- BiScSb$_2$Te$_6$ [#6]: PET-OMAD-S+D3(BJ) (machine-learned potential) wavenumber of the lowest-lying optical phonon at the Brillouin zone centre (negative if imaginary) 44.86 cm-1
- In2GaAlN4 [Pm], neutral Ga-on-Al antisite, 32-atom cell, from the pure elements: MS2 (remark: doubtful: it includes the strain energy of another functional's geometry) ΔE$_f$ 1.8 eV
- PtCs$_2$C$_2$ [#164], Cu$_{Pt}$, 1 out of 6: LAK (remark: doubtful) total spin magnetic moment of the cell 0.996 μ_B
- ordered Mg$_{0.5}$Zn$_{0.5}$Cl$_2$ [#12], two-dimensional crystal, 1-layer: PBE+D3(BJ) cleaving energy 0.2 J/m²
- ordered Sn$_{0.5}$Ge$_{0.5}$Sb$_2$TeS$_3$ [#8]: rev-vdW-DF2 formation enthalpy -0.3 eV per atom
- Sb4S3Te3 [Cm], sheet, 1 layer: DFT-LDA electron affinity χ 4.7 eV
- baddeleyite (ZrO$_2$), (100)-oriented surface, slab thickness = 5.1 Å: GGA-PBEsol average distance from each atom to its closest neighbor 2.001 Å, vertical distance between the film's topmost and bottommost nuclei 4.208 Å, closest atom–atom distance 1.933 Å
- In$_2$NP [#160], (11$\bar{2}$0)-oriented surface, slab thickness = 7.6 Å: GGA-PBE calculated lowest direct band-gap energy E$_{dir}$ 0.731 eV